{"formula": "V2C", "sg": "P-3m1, no. 164", "xc": "r²SCAN", "calculated energy gap [eV]": 0.0, "measured": "VC0.5 (alloy, orthorhombic, Pbcn): band gap = 0 eV (a metal, no gap)"}
{"formula": "Cd6Se5Br2", "sg": "I-4m2, no. 119", "xc": "HSE", "calculated energy gap [eV]": 1.9}